First-principles data

Calculations on the orthorhombic Pd3Pt2In3 (221) surface (Cmmm) with r²SCAN yield a surface energy per unit area of 1.12 J m-2.

With r²SCAN, we obtain for the (010) surface of BaBi3O4SeI (Pmn21) a surface energy per unit area of 0.28 J m-2.

With r2SCAN+U, we obtain for the cubic Cu3AuO2 (110) surface (I4132) (remark: may be polar) a surface energy per unit area of 0.84 J m-2.

Calculations on the hexagonal HoGa2 (11-21) surface (P6/mmm) with r²SCAN yield a surface energy per unit area of 1.39 J m-2.

With r²SCAN, we obtain for the monoclinic Sc4Ge2O4Te (100) surface (C2/c) a surface energy per unit area of 0.64 J m-2.

With r2SCAN+rVV10, we obtain for the triclinic LiLa3Y3Al3Se14 (1-11) surface (P1) a surface energy per unit area of 0.79 J m-2.

With r²SCAN, we obtain for the trigonal Sr3Mg2CdZn3Sb6 (01-13) surface (P3m1) a surface energy per unit area of 0.36 J m-2.

Calculations on the (201) surface of Sc15Sb17S48 (P1) with r²SCAN yield a surface energy per unit area of 0.42 J m-2.

Calculations on the (10-1) surface of Zr5Mo (C2/m) with r²SCAN yield a surface energy per unit area of 1.69 J m-2.

With r²SCAN, we obtain for the tetragonal LiCuFeSnS4 (213) surface (I-4) (remark: may be polar) a surface energy per unit area of 0.50 J m-2.

Calculations on the (120) surface of Li3PSe4 (Pmn21) with r2SCAN+rVV10 yield a surface energy per unit area of 0.32 J m-2.

With PBEsol, we obtain for the hexagonal Sc2VMoC4 (10-12) surface (P63/mmc) a surface energy per unit area of 2.30 J m-2.

With r²SCAN, we obtain for the (103) surface of NbO2 (I41/amd) a surface energy per unit area of 1.17 J m-2.

With r²SCAN, we obtain for the tetragonal NiAl9 (001) surface (P4/mmm) (no spin) a surface energy per unit area of 1.07 J m-2.

With r²SCAN, we obtain for the monoclinic Ca2Pd2Sn (11-3) surface (C2/c) a surface energy per unit area of 0.89 J m-2.

With r²SCAN, we obtain for the monoclinic W2Si3O12 (110) surface (C2/c) a surface energy per unit area of 0.92 J m-2.

With r2SCAN+rVV10, we obtain for the cubic LiBiSe2 (110) surface (Fd-3m) a surface energy per unit area of 0.49 J m-2.

With r2SCAN+rVV10, we obtain for the monoclinic ordered Cd0.375Zn0.625Br2 (121) surface (C2) a surface energy per unit area of 0.24 J m-2.

Calculations on the orthorhombic Sc5MoTcC7 (010) surface (Amm2) with PBEsol yield a surface energy per unit area of 2.03 J m-2.

With r²SCAN, we obtain for the hexagonal MoZn2 (20-21) surface (P63/mmc) a surface energy per unit area of 2.07 J m-2.

Calculations on the trigonal TaMoCN (10-10) surface (P3m1) with r²SCAN yield a surface energy per unit area of 3.20 J m-2.

With r2SCAN+U, we obtain for the (121) surface of orthoferrite SmFeO3 (Pnma) a surface energy per unit area of 1.32 J m-2.

Calculations on the tetragonal K3CuO3 (111) surface (P42/mnm) with r2SCAN+U yield a surface energy per unit area of 0.43 J m-2.

Calculations on the orthorhombic ScIrAl (010) surface (Cmcm) with r²SCAN yield a surface energy per unit area of 1.70 J m-2.

Calculations on the cubic ordered K0.5Na0.5MgF3 (110) surface (Fm-3m) with r2SCAN+rVV10 yield a surface energy per unit area of 0.88 J m-2.

Calculations on the (100) surface of GaCr2Te4 (Fd-3m) with r²SCAN yield a surface energy per unit area of 0.42 J m-2.

Calculations on the monoclinic Hf10CuGa2Sb5 (001) surface (Cm) with r2SCAN+rVV10 yield a surface energy per unit area of 1.64 J m-2.

Calculations on the orthorhombic ordered K0.5Na0.5MgHF2 (001) surface (Immm) with r2SCAN+rVV10 yield a surface energy per unit area of 0.64 J m-2.

With r2SCAN+rVV10, we obtain for the rhombohedral PbSn2GeTe4 (01-15) surface (R3m) a surface energy per unit area of 0.39 J m-2.

With r²SCAN, we obtain for the orthorhombic SmNiH3 (131) surface (Cmcm) a surface energy per unit area of 1.06 J m-2.

With r²SCAN, we obtain for the orthorhombic ordered In0.25Ga0.75N (230) surface (Pmn21) a surface energy per unit area of 1.79 J m-2.

Calculations on the monoclinic HgS (110) surface (C2/c) with r²SCAN yield a surface energy per unit area of 0.14 J m-2.